Calculated properties

According to r2SCAN+rVV10, Cs$_2$NpSnTe$_4$ (P2/m) has a ΔH$_f$ of -1.04 eV per atom.
At the r2SCAN+rVV10 level, Ag$_2$BaSe$_3$SnTe (P1) shows a ΔH$_f$ of -0.80 eV per atom.
At the DFT (r2SCAN) level, KTl2F8 (C2/m) shows a ΔH$_f$ of -2.05 eV per atom.
According to DFT (r2SCAN), CuAu-ordered Ga$_{0.5}$Al$_{0.5}$As (P$\bar{4}$m2) has a ΔH$_f$ of -0.54 eV per atom.